Computed values

hexagonal LaCu₂Si (P6₃/mmc) by r2SCAN meta-GGA => μ_La 0.13 Bohr magnetons
monoclinic Rb₂Mn(SO₄)₂·6H₂O (P2₁/c) by r²SCAN+U => μ_Mn 4.27 Bohr magnetons
trigonal Rb₃LiZn₂F₉ (P3̄m1) by r2SCAN meta-GGA => μ_Zn 0.16 Bohr magnetons
cubic ZnCr₄Se₈ (F4̄3m) by r2SCAN meta-GGA => μ_Cr 2.79 Bohr magnetons
tetragonal FeNi₂PtN (P4/mmm) by r2SCAN meta-GGA => μ_Fe 2.86 Bohr magnetons, μ_Ni 0.45 Bohr magnetons, μ_Pt 0.40 Bohr magnetons
tetragonal AgGa₃Cr₈Se₁₆ (P4̄m2) by r2SCAN meta-GGA => μ_Ag -0.04 Bohr magnetons
orthorhombic NiMnSnTe₃ (Cmcm) by r²SCAN+rVV10 => μ_Mn 3.92 Bohr magnetons
KBaZnF6 (P312) by r2SCAN meta-GGA => μ_Zn 0.27 Bohr magnetons, μ_F 0.12 Bohr magnetons
Rb3EuV2O8 (P-3m1) by r2SCAN meta-GGA => μ_Eu 5.94 Bohr magnetons
rhombohedral CsNpTe₂ (R3̄m) by r²SCAN+rVV10 => μ_Np 3.86 Bohr magnetons, μ_Te -0.05 Bohr magnetons
tetragonal Co₂NiPt₉ (P4/mmm) by r2SCAN meta-GGA => μ_Co 2.29 Bohr magnetons, μ_Ni 0.96 Bohr magnetons
YCu3Pd4O12 (Im-3) by r2SCAN meta-GGA => μ_Cu 0.57 Bohr magnetons, μ_Pd 0.13 Bohr magnetons, μ_O 0.08 Bohr magnetons
rhombohedral K₂NaEuCl₆ (R3̄m) by r²SCAN+rVV10 => μ_Eu 6.10 Bohr magnetons, μ_Cl -0.03 Bohr magnetons
tetragonal MnFe₃Pd₁₂ (P4/mmm) by r2SCAN meta-GGA => μ_Mn 4.15 Bohr magnetons
MnCu5Zn6 (Immm) by r2SCAN meta-GGA => μ_Mn 3.79 Bohr magnetons
Tl3Mn2USe6 (C2/m) by r²SCAN+rVV10 => μ_Mn 4.38 Bohr magnetons, μ_U 1.61 Bohr magnetons